Simulation summary

Task: estimate the MACE-MPA-0+D3(BJ) (machine-learned potential) result for a neutral Sb vacancy (VSb) (5-fold site) in Sb<sub>2</sub>SSeI<sub>2</sub> (space group Pmn2<sub>1</sub>, #31) (vs. pure elements, 24 atoms/cell).
Answer: formation energy 2.4 eV

Task: estimate the DFT-PBEsol result for a neutral Al vacancy (VAl) (site 3 of 6) in Al<sub>12</sub>Mo<sub>2</sub>NbTa (space group Pmmm, #47) (vs. pure elements, 32 atoms/cell).
Answer: formation energy 1.3 eV

Task: estimate the PW91 result for neutral antisite Y on the Ta sublattice (YTa) in M'-TaYO<sub>4</sub> (space group P2/c, #13) (vs. pure elements, 24 atoms/cell) (remark: doubtful: it includes the strain energy of another functional's geometry).
Answer: formation energy 4.1 eV

Task: estimate the MACE-MPA-0 (machine-learned potential) result for a neutral Sb vacancy (VSb) (site 2 of 2) in Sb<sub>4</sub>As<sub>3</sub>Br<sub>3</sub> (space group P-1, #2) (vs. pure elements, 40 atoms/cell) (remark: doubtful: it includes the strain energy of another functional's geometry).
Answer: formation energy 0.3 eV

Q: What does PET-OMat-S (machine-learned potential) give for neutral antisite S on the Cd sublattice (SCd) in HgCdSTe (space group P3m1, #156) (vs. pure elements, 36 atoms/cell)?
A: The formation energy is 2.2 eV.

Q: What does DFT-PBEsol give for neutral antisite Ga on the Sb sublattice (GaSb) in CuAu-ordered GaInSb<sub>2</sub> (vs. pure elements, 32 atoms/cell) (remark: doubtful)?
A: The formation energy is 0.8 eV.

Task: estimate the DFT (LDA) result for a neutral Se vacancy (VSe) (site 3 of 4) in a sheet of GeSb<sub>2</sub>Se<sub>4</sub> (vs. pure elements, 28 atoms/cell) (remark: doubtful: it includes the strain energy of another functional's geometry).
Answer: formation energy 1.7 eV

Task: estimate the PET-MAD-S 1.6 (machine-learned potential) result for a neutral Pd vacancy (VPd) (site 2 of 3) in vysotskite (PdS) (space group P4<sub>2</sub>/m, #84) (32-atom host supercell, Pd-rich regime).
Answer: formation energy 2.4 eV

Task: estimate the MACE-MPA-0+D3(BJ) (machine-learned potential) result for neutral antisite S on the Sn sublattice (SSn) (next to 5 S and 1 Se) in Sn<sub>3</sub>TiS<sub>6</sub>Se<sub>2</sub> (space group Cm, #8) (vs. pure elements, 24 atoms/cell).
Answer: formation energy 2.9 eV

Task: estimate the DFT-PBEsol result for a neutral N vacancy (next to 4 In) in In3GaN3As (space group P3m1) (32-atom cell, from the pure elements).
Answer: formation energy 0.4 eV

Q: What does PET-OMat-S+D3(BJ) (machine-learned potential) give for a neutral Te vacancy (VTe) (site 2 of 2) in Ga<sub>3</sub>InTe<sub>2</sub>S<sub>2</sub> (space group P3m1, #156) (vs. pure elements, 32 atoms/cell)?
A: The formation energy is 2.1 eV.

Task: estimate the DFT (LDA) result for a neutral Ir vacancy (VIr) in Al<sub>3</sub>Cu<sub>2</sub>Ir (space group Cmmm, #65) (vs. pure elements, 24 atoms/cell) (remark: doubtful: it includes the strain energy of another functional's geometry).
Answer: formation energy 1.9 eV

Q: What does DFT-PBE give for a neutral S-on-Se antisite in a sheet of PtSSe (36-atom cell, from the pure elements) (remark: doubtful: it includes the strain energy of another functional's geometry)?
A: The formation energy is -0.1 eV.

Q: What does DFT-PBE give for neutral antisite Se on the Pt sublattice (SePt) in a sheet of PtSnTeSSe<sub>2</sub> (vs. pure elements, 36 atoms/cell) (remark: doubtful: it includes the strain energy of another functional's geometry)?
A: The formation energy is 1.6 eV.

Task: estimate the PBE+D3 result for a neutral Ga vacancy (VGa) in GaIn<sub>3</sub>As<sub>4</sub> (space group P-43m, #215) (vs. pure elements, 32 atoms/cell) (remark: doubtful: it includes the strain energy of another functional's geometry).
Answer: formation energy 3.4 eV

Q: What does DFT-r2SCAN give for neutral antisite Na on the Pb sublattice (NaPb) in PbHgNa<sub>2</sub>Li<sub>4</sub> (space group P4/mmm, #123) (vs. pure elements, 32 atoms/cell)?
A: The formation energy is 1.8 eV.